First-principles data

We ran PBEsol on the (0001) surface plane of Li2Ti5N6 [R-3m, #166] and found that its work function is 2.58 eV.